DFT results

PET-OMat-S (machine-learned potential) run on W3Ag2Ni [P4/mmm], on the lattice of W3Ir2Ni finished: bulk modulus = 270 GPa
DFT-r2SCAN run on Sc2LiCu2 [#139] finished: bulk modulus = 55 GPa
DFT-r2SCAN run on Re5Fe [#65], on the lattice of Mn5Fe (remark: doubtful: a control may not isolate what it is meant to, or may not be quite as described) finished: bulk modulus = 514 GPa
PET-MAD-S 1.6 (machine-learned potential) run on AuCuSb [#198] finished: bulk modulus = 100 GPa
SevenNet-l3i5 (machine-learned potential) run on Sc4Co2NiZn [#166] finished: bulk modulus = 102 GPa
PET-OMat-S (machine-learned potential) run on CaRhFeAsP [#44] finished: bulk modulus = 66 GPa
SevenNet-l3i5 (machine-learned potential) run on caesium hexafluoroiridate(IV) [#164] finished: bulk modulus = 17 GPa
MACE-MPA-0 (machine-learned potential) run on VTaS4 [#2] finished: bulk modulus = 57 GPa
PET-MAD-S 1.6 (machine-learned potential) run on TlSeS [#14] finished: bulk modulus = 26 GPa
DFT-r2SCAN run on LiHfIrGe [F-43m] finished: bulk modulus = 167 GPa
DFT-PBEsol run on MgPtAu6 [#139] finished: bulk modulus = 165 GPa
PET-OMat-S (machine-learned potential) run on Cd2SnGeAs4 [Ama2] finished: bulk modulus = 45 GPa
PET-MAD-S 1.6 (machine-learned potential) run on Rh4CuZnGa2 [P4/mmm] finished: bulk modulus = 188 GPa
DFT-PBEsol run on MnGa2SbO8 [Cmmm] finished: bulk modulus = 204 GPa
SevenNet-l3i5 (machine-learned potential) run on Al2Sn2O7 [#15] finished: bulk modulus = 104 GPa
MACE-MPA-0 (machine-learned potential) run on MgCd2Sc6Pb3 [#12] finished: bulk modulus = 57 GPa
GFN1-xTB (tight binding) run on TaPd8 [#139] finished: bulk modulus = 165 GPa
DFT-r2SCAN run on AgCu7 [#225] finished: bulk modulus = 151 GPa
DFT-PBEsol run on Ti6CoPd [I4/mmm] finished: bulk modulus = 144 GPa
PET-OMat-S (machine-learned potential) run on FeTi2Si2 [P4/mbm] finished: bulk modulus = 150 GPa
DFT-PBEsol run on Ca5Pt2Sn [#140], on the lattice of Sr5Pt2Sn finished: bulk modulus = 19 GPa
DFT-HSE06 run on Ba3CaS4 [P4/mmm], on the lattice of Ba3CaSe4 finished: bulk modulus = 27 GPa
MACE-MPA-0 (machine-learned potential) run on NaSb3O4Br2 [#38] finished: bulk modulus = 39 GPa
PET-MAD-S 1.6 (machine-learned potential) run on FrKNaBi [#164], on the lattice of FrKNaSb finished: bulk modulus = 12 GPa
SevenNet-0 (machine-learned potential) run on CaMgCd2Al2 [#164] finished: bulk modulus = 47 GPa
PET-OMat-S (machine-learned potential) run on Sr3SnGe5P6 [#8] finished: bulk modulus = 44 GPa
PET-OMat-S (machine-learned potential) run on TiNbGaC [#187] finished: bulk modulus = 151 GPa
PET-OMat-S (machine-learned potential) run on NbV2Sn6 [#21] finished: bulk modulus = 94 GPa
SevenNet-0 (machine-learned potential) run on TaCu5Au4 [C2/m] finished: bulk modulus = 150 GPa
DFT-r2SCAN run on Ca2MgAuN [P4/mmm], on the lattice of Ca2MgZnN finished: bulk modulus = 59 GPa
MACE-MPA-0 (machine-learned potential) run on Co3Ru2 [#123] finished: bulk modulus = 243 GPa
DFT-PBEsol run on Pt2NiGa [#123] finished: bulk modulus = 232 GPa